Computed values

* cubic Y2O3, Hf_Y–H_i pair, C1 geometry, q = 0: PBEsol at r2SCAN's lattice mean H–Y distance (defect H to 4 Y neighbours) 2.315 Å